compound  system  functional  remark  molecular adsorption energy, E(surface + molecule) − E(surface) − E(molecule) [eV]
methylated amorphous SiO2 with 2.8 Si-CH3/nm² and 1.4 OH/nm² (model of SiOCH)  tricarbonyl(trimethylenemethane)ruthenium adsorbed on a full inhibitor layer of bis(dimethylamino)dimethylsilane (bound by SiMe2(NMe2)2 + H* → SiC4H12N* + C2H7N; 0.7 per nm²), 1.45 nm² surface unit cell  rev-vdW-DF2//r²SCAN+rVV10  not checked against measurements; one patch of a glass that a learned potential made; the slab may have a lower form  -0.53
clean (110) surface of tungsten  Hf(NO3)4 adsorbed on a full inhibitor layer of butanethiol (bound by BuSH → C4H9* + S* + ½ H2; 2.7 per nm²), 1.48 nm² surface unit cell  optB88-vdW//r²SCAN+rVV10  not checked against measurements; its electronic state is in doubt; the adsorbed precursor is ionized, so this holds only at about one per cell  -1.23
clean (0001) surface of ruthenium  tricarbonyl(1,3-cyclohexadiene)ruthenium adsorbed on a full inhibitor layer of acetylacetone (enol) (bound by Hacac → C5H7O2* + ½ H2; 2.5 per nm²), less one molecule per cell,, 1.57 nm² surface unit cell  rev-vdW-DF2//r²SCAN+rVV10  not checked against measurements  -2.61
hydrogen-passivated Si0.5Ge0.5(100)-(2×1) surface with a single H on every dimer atom  HfCl4 adsorbed, 1.22 nm² surface unit cell  HSE06-D3(BJ)//r²SCAN+rVV10  not checked against measurements; one random arrangement of the alloy  -0.74
amorphous Si2N2O substrate exposing 1.7 NH2, 3.4 OH and 3.4 NH sites per square nanometer  AsH3 adsorbed, 1.18 nm² surface unit cell  ωB97M-V//r²SCAN+rVV10  not checked against measurements; one patch of a glass that a learned potential made; the slab has a lower form  -0.35
clean TiN(100) surface  N,N-dimethylaniline adsorbed, 1.16 nm² surface unit cell  r²SCAN+rVV10  not checked against measurements  -1.44
amorphous WO3 with 4.1 OH/nm² (model of the native oxide on W)  MoF6 adsorbed, 1.46 nm² surface unit cell  optB88-vdW//r²SCAN+rVV10  not checked against measurements; one patch of a glass that a learned potential made  -0.58
a-Si3N4 with an areal density of 4.3 per nm² for NH2 and 4.3 per nm² for NH  tricarbonyl(trimethylenemethane)ruthenium adsorbed on a full inhibitor layer of benzotriazole (bound by benzotriazole + NH2* → C6H4N3* + NH3; 3.4 per nm²), 1.16 nm² surface unit cell  optB88-vdW//r²SCAN+rVV10  not checked against measurements; one patch of a glass that a learned potential made; the slab has a lower form  -0.78